First-principles data

Crystal, Space group, Case, Functional, Remark, Result
LiCaGe2, Pnma, "r2SCAN structure, axes b < a < c", LAK, -, average Fermi velocity 4.65 ×10⁵ m/s
gas-phase dissociative ionization e⁻ + InH2(NMe2) → InH2⁺ + NMe2 + 2 e⁻, -, -, CCSD(T)//ωB97X-D3(BJ), not checked against measurements, 0 K thermochemical limit for the reaction 9.49 eV
isolated neutral Rb–Y atom pair, -, "lowest electronic state found, spin-unrestricted", scalar-relativistic ωB97M-V, unlike r2SCAN's, difference between the numbers of majority- and minority-spin electrons at 0.3 Å 2; difference between the numbers of majority- and minority-spin electrons at 1.2 Å 2; difference between the numbers of majority- and minority-spin electrons at 1.3 Å 2; difference between the numbers of majority- and minority-spin electrons at 1.4 Å 2; difference between the numbers of majority- and minority-spin electrons at 1.5 Å 2
aqueous-phase [Cr(HO₂)₂(OH)(H₂O)₃], -, "octahedral, quartet, ligand bound by 2 O, protonated at O ×2; ligand, in any protonation state: peroxide", ωB97M-V/SMD//B3LYP-D4 with no outer waters, -, ε_HOMO -8.909 eV; energy of the lowest unoccupied molecular orbital (which may be diffuse) 0.597 eV; solvation energy ΔE_solv in implicit solvent -228.3 kJ/mol; electric dipole moment 17.22 D
gaseous Ir(MeCp)(cod), -, "name: (1,5-cyclooctadiene)(methylcyclopentadienyl)iridium", PBE0-D3(BJ)//ωB97X-D3(BJ), not checked against measurements, vertical ionisation energy (VIE) 6.96 eV; adiabatic ionization potential 6.53 eV
gaseous CH3CCl3, -, "name: 1,1,1-trichloroethane", binary-encounter-Bethe (BEB) theory on Hartree-Fock orbitals with an ωB97M-V threshold, not checked against measurements, 100 eV total electron ionisation (EI) cross-section 13.0 Å²; 200 eV total electron ionisation (EI) cross-section 10.3 Å²; 500 eV total electron ionisation (EI) cross-section 5.94 Å²; 1000 eV total electron ionisation (EI) cross-section 3.58 Å²
amorphous phase of In-Ga-Zn-O with 5:1:6 cation stoichiometry, -, "O atom (bonded to 1 In and 3 Zn; 2.62 Å from the defect) at an O vacancy holding two H (charge 0; as two H on metals; the missing O was bonded to 2 In and 1 Ga; nearest metals Ga at 1.8 Å, In at 2.1 Å, Zn at 3.0 Å, In at 3.2 Å and Zn at 3.4 Å)", LAK on r²SCAN geometries, such values missed their lab check; a learned potential made the glass; includes a lasting rearrangement of the glass, ¹⁷O NMR quadrupolar coupling parameter C_Q -3.09 MHz
clean monoclinic HfO₂(1̄11) surface, -, "C atom (in C2H3O2; bonded to 3 H and C) of reacted acetic acid (split into C2H3O2 (on Hf) and H (on O)), coverage 0.76 per nm²", HSE06 ΔSCF on r²SCAN+rVV10 geometries, not checked against measurements; other products may be lower, C 1s BE shift (reference: C attached to C and 3 H in AcOH vapor) -1.05 eV
Al₄Ca, #139, -, DFT (r2SCAN), not checked against measurements, electron-phonon coupling strength λ 0.416; transport electron-phonon coupling constant λtr along a 0.470; c-axis transport electron–phonon coupling constant 0.384; logarithmic average phonon frequency ω_log 14.6 meV
V_O + H near the interface of a-SiO₂ on a-InGaZnO₄ (model 2), -, 1.3 Å into the amorphous InGaZnO4 from interface 2, HISS, one site in one model; a lower structure may be missing; the passivant doesn't stay bonded at the defect; its depth differs with its charge; not checked against measurements, "passivation reaction energy referenced to H₂ molecules, with the Fermi level at mid-gap of amorphous InGaZnO₄ (negative = exothermic) -2.64 eV"
amorphous phase of In-Ga-Zn-O with 1:2:1 cation stoichiometry, -, "O atom (bonded to 2 Ga and 1 Zn; to 1 Ga and 2 Zn without the defect; 2.53 Å from the defect) at interstitial H (charge -1; as H on metal; nearest metals Zn at 1.6 Å, In at 2.2 Å, Ga at 2.2 Å, Ga at 3.3 Å and Zn at 3.6 Å)", DFT (r2SCAN), "not checked against measurements; a learned potential made the glass; usually not the lowest form at this charge; includes a lasting rearrangement of the glass; without the cell's charged background, about 0.2 eV higher per unit of positive charge; with the core hole its sign may differ", initial-state ΔBE(O 1s) vs. the O mean in the defect-free film 0.03 eV; initial-state ΔBE(O 1s) vs. the same atom without the defect 0.26 eV
otherwise H-covered (0001̄) surface of 4H-SiC, -, "reaction SiCl2(g) + CH3* → CH2(SiHCl2)* (insertion in a surface bond) at a surface C atom, a neighbouring C bears H, 0.98 nm² cell", ωB97M-V//r²SCAN+rVV10 with a CCSD(T) cluster correction, not checked against measurements, E_ads before reaction (negative = bound) -0.28 eV; reaction energy from separated reactants to product -1.56 eV
shorted FeCAP made of (001)-oriented Pca21 Hf₀.₅Zr₀.₅O₂ and Mo(110) electrodes, -, "8 cation planes thick, ordered alloy, bcc Mo strained to fit the film, abrupt single-domain model, polarization counted from cubic fluorite, polarized from bottom to top, with one O vacancy between cation planes 5 and 6 from the bottom, on a site that is threefold in the bulk, one per 79 Å², neutral cell", PBEsol with a finer k-mesh on r²SCAN+rVV10 geometries, not checked against measurements; the defect is spread over several sites, uncorrected E_form per vacancy with μ set by O₂ at 0 K 6.09 eV
CuSe2, Pa-3, r2SCAN structure, DFT (r2SCAN), -, average Fermi velocity 4.46 ×10⁵ m/s
a free-standing (110) film of 10 cation layers cut from monoclinic (P21/c) ZrO2, -, bare, r²SCAN+rVV10, not checked against measurements, ⟨dM–O⟩ for surface μ_2-O 1.99 Å; average Bader charge of surface O_2c -1.25 e; ⟨dM–O⟩ for surface μ_3-O 2.12 Å; average Bader charge of surface O_3c -1.32 e
isolated neutral F–Tc atom pair, -, "lowest electronic state found, spin-unrestricted", scalar-relativistic r²SCAN, -, expectation value of the S² operator with the atoms 0.5 Å apart 2.01; expectation value of the S² operator with the atoms 0.6 Å apart 0.00; expectation value of the S² operator with the atoms 0.7 Å apart 0.00; expectation value of the S² operator with the atoms 0.8 Å apart 0.00; expectation value of the S² operator with the atoms 0.9 Å apart 0.00; expectation value of the S² operator with the atoms 1 Å apart 0.00